DFT results

HSE06 run on zinc-blende GaSb finished: distance between Sb and its 4 nearest Ga neighbours = 2.64 angstrom, spring constant along the Sb–Ga axis for each of the 4 nearest Ga atoms = 5.4 eV/Å²